An O atom (neighbours Ga at 1.81 Å (which has 4 O), Ga at 1.93 Å (5 O), Ga at 1.95 Å (5 O)) in a-GaZnO (Ga:Zn = 5:1) (pristine structure from quench run 2, 1 eV line broadening, absolute energy scale set by the measured peak of ZnO) was studied in r2SCAN with half a core hole (remark: such values missed their lab check; a learned potential made the glass), where its onset of the O K-edge absorption (where the cross-section reaches 0.25 Mb) equals 533.01 eV, its centroid of the O K-edge absorption (over 528 to 548 eV) equals 539.46 eV, its peak energy of the O K-edge absorption (1st of 4 peaks) equals 535.5 eV, its peak energy of the O K-edge absorption (2nd of 4 peaks) equals 537.9 eV, its peak energy of the O K-edge absorption (3rd of 4 peaks) equals 540.6 eV and its peak energy of the O K-edge absorption (4th of 4 peaks) equals 546.5 eV.
the gas-phase dissociation MnCp(CO)(CNMe)⁻ → MnCp(CNMe)⁻ + CO (CNMe: methyl isocyanide) was studied in ωB97M-V//ωB97X-D3(BJ) (remark: not checked against measurements; far from the other functionals; spin-contaminated), where its dissociation energy at 0 K equals 1.18 eV.
The Cl-N pair (Cl_C–N_C) in 4H-silicon carbide (4H polytype, charge -1, spin 1/2, on the hexagonal site of C and the hexagonal site of C, about C1 symmetry, nucleus: Si with 3 C at 1.83 to 1.84 Å and 1 Cl at 2.43 Å, with the most spin) was studied in r2SCAN on HSE06 geometries, where its net spin on the atom (in its Voronoi cell) equals 0.299 electrons.
Ag_6 on hydroxylated m-HfO2(-111) (2.3 terminal and 2.3 bridging OH groups per nm²) (minimum-energy configuration found, non-reacted with the surface) was studied in rev-vdW-DF2 (remark: the same calculation in r2SCAN+rVV10 missed its lab check), where its binding energy per atom against isolated adatoms (positive if bound) equals 1.16 eV, its energy to detach one atom as an isolated adatom equals 1.77 eV, its energy per atom relative to the bulk metal equals 0.99 eV, its binding energy per atom against free atoms (positive if bound) equals 1.78 eV, its energy to split into adsorbed clusters of 4 and 2 atoms equals 1.04 eV and its energy to split into adsorbed clusters of 3 and 3 atoms equals 1.92 eV.
the decomposition of WCl6* to WCl5* + Cl* over silicon-terminated tetragonal WSi2(112) with preadsorbed iodine (4.8 atoms/nm²) (periodic surface cell of 1.24 square nanometres) was studied in rev-vdW-DF2 (remark: this method missed its lab check on clean surfaces' barriers; the saddle has no imaginary mode on a rigid slab; the layer rearranges into a higher form than its reference, and a lower one may exist), where its energy of the transition state relative to the gas-phase reactant equals -0.19 eV.
acetylacetone (enol) adsorbed on β-Si3N4(10-10) with 4.5 NH2 and 4.5 NH per nm² (coverage 0.76 per nm², reacted: split into C5H7O2 (unbound) and H (on N), 1 O-H bond opened) was studied in HSE06-D3//r2SCAN+rVV10 (remark: not checked against measurements; other products may be lower), where its reactive adsorption energy from the gas (negative if exothermic) equals -1.14 eV.
An O atom (bonded to 2 In and 2 Zn; to 2 In and 1 Zn without the defect; 3.75 Å from the defect) at interstitial H (charge +1; as a hydroxyl; nearest metals Zn at 2.4 Å, Zn at 2.4 Å, Zn at 2.5 Å, In at 2.7 Å and Zn at 2.7 Å) in a-InZnO (In:Zn = 1:5) was studied in LAK on r2SCAN geometries (remark: such values missed their lab check; a learned potential made the glass), where its quadrupole coupling C_Q of ¹⁷O equals -3.01 MHz.
A Zn atom (neighbours O at 1.99, 2.00 and 2.01 Å; H at 1.60 Å; nearest metal Zn at 2.66 Å; 1.6 Å from the defect) at interstitial H (charge -1; as H on metal; nearest metals Zn at 1.6 Å, Zn at 1.9 Å, Ga at 2.5 Å, Zn at 2.6 Å and Ga at 3.0 Å) in amorphous InGaZnO_x (In/Ga/Zn molar ratio 1/1/2) was studied in r²SCAN (remark: not checked against measurements; a learned potential made the glass; usually not the lowest form at this charge; without the cell's charged background, about 0.2 eV higher per unit of positive charge; with the core hole its sign may differ), where its initial-state Zn 1s binding-energy shift (relative to its element's mean in the defect-free film) equals 0.41 eV and its initial-state Zn 1s binding-energy shift (relative to the same atom without the defect) equals 0.32 eV.
A C atom (bonded to H and 2 C; one of 3 alike) of intact adsorbed pyridine on bare Cu2O(111) (coverage 0.81 per nm²) was studied in PBEsol ΔSCF on r2SCAN+rVV10 geometries (remark: its lab check passed, but had no case like this; another termination may be more stable; the surface is metastable, as it has a lower form; includes a rearrangement of the slab; less sure, as electrons probably drifted into a level that the hole pulls down), where its core-level C 1s binding energy (from the vacuum level of the adsorbate-free surface, calibrated to one measured line) equals 290.81 eV.
An In atom (bonded to 1 O at 2.07 Å and 2 P at 2.46 to 2.55 Å; 0.0 Å from the defect's centre; 0.9 Å into the InP from the interface) at an In dangling bond (backed by two P and one O) (charge +1; 0.9 Å into the InP from the interface) in a stack of Al2O3-covered, indium-terminated InP(001) was studied in HSE06 (remark: one small model of the interface; includes a wider rearrangement of the stack), where its intrinsic-atomic-orbital (IAO) charge of In (ground state) equals 0.74 e.
Within rev-vdW-DF2, an ordered monolayer of the alkyne C14H26 (R-C≡CH → RCC* + ½ H2, R = dodecyl) on bare Ni(111) surface (coverage 4.81 molecules nm⁻², 1 per surface cell) is found to have a number of gauche bonds in the tails of 0 per cell, a mean number of bonds to the surface of 6 per molecule and a mean bond length from the molecule's C to the surface's Ni of 1.98 Å.
C replacing O, plus added H, near the interface of an amorphous Al2O3 layer on amorphous In3GaZn2O8 (5.3 Å from interface 1 on the amorphous In3GaZn2O8 side) was studied in r²SCAN (remark: one site in one model; includes a wider rearrangement of the stack; the passivant doesn't stay bonded at the defect; an unsure charge correction; its depth differs with its charge; not checked against measurements), where its binding energy (positive if bound) relative to a free H atom (charge +5 before and after) equals 5.63 eV.
the dissociation of adsorbed CH3OH into CH3O* and H* on Ru(0001) carrying 0.6 p-cymene per nm² (1.59 nm² cell, cymene: p-cymene) was studied in RPBE//rev-vdW-DF2, where its activation barrier from the adsorbed reactant equals 0.76 eV and its reverse activation barrier from the separately adsorbed products equals 1.17 eV.
Within B2GP-PLYP-D3(BJ)//ωB97X-D3(BJ), the gas-phase dissociation Fe(CO)4(PMe3) → Fe(CO)3(PMe3) + CO (remark: not checked against measurements; the double hybrid and the other functionals disagree; a ground state's spin is unsure; spin-contaminated) is found to have a bond dissociation energy at 0 K of 4.04 eV.
Within PBEsol on HSE06 geometries, the Hf-Si pair (Hf_Al–Si_Al) in alpha-alumina (charge -1, spin 1/2, about C3 symmetry, nucleus: Si with 3 O at 1.87 Å, part of the defect and with the most spin) (remark: this charge is never the stable one) is found to have a net spin on the atom (in its Voronoi cell) of 0.444 electrons.
The Li-Sc pair (Li_Ga–Sc_Ga) in hexagonal gallium nitride (charge 0, spin 1, about Cs symmetry, nucleus: N with 3 Ga at 1.94 to 1.96 Å and 1 Li at 2.22 Å, with the most spin, mean of 2 alike) was studied in r2SCAN on HSE06 geometries (remark: in a test radical the isotropic part was over 25% off the all-electron value), where its isotropic ¹⁴N hyperfine coupling a equals 22.0 MHz and its axial ¹⁴N hyperfine coupling b (A∥ = a + 2b) equals 15.4 MHz.